DFT results

r2SCAN+rVV10 run on trigonal Mg4CdTe5 (P3m1), iodine interstitial (I_i) finished: binding energy (BE) of one additional I atom = -1.72 eV, volume occupied by a single inserted I atom = 36.5 Å^3, net cell magnetic moment change ΔM for one added I atom = 1 Bohr magnetons
r2SCAN+rVV10 run on orthorhombic Cd2ZnTe2Se (Cmc21), iodine interstitial (I_i) finished: binding energy (BE) of one additional I atom = -2.17 eV, volume occupied by a single inserted I atom = 31.8 Å^3, net cell magnetic moment change ΔM for one added I atom = 1 Bohr magnetons
r2SCAN+rVV10 run on tetragonal Cd2TeSe (P-4m2), iodine interstitial (I_i) (remark: with the framework broken) finished: binding energy (BE) of one additional I atom = -1.83 eV
r²SCAN run on tetragonal TiMoAl6 (P4/mmm), iodine interstitial (I_i) (remark: with one Al atom pushed out of its site, with the framework broken) finished: binding energy (BE) of one additional I atom = -7.93 eV
r²SCAN run on HfNb5C4 (C2/m), interstitial I finished: binding energy (BE) of one additional I atom = -6.27 eV, volume occupied by a single inserted I atom = 24.7 Å^3, net cell magnetic moment change ΔM for one added I atom = 0.00 Bohr magnetons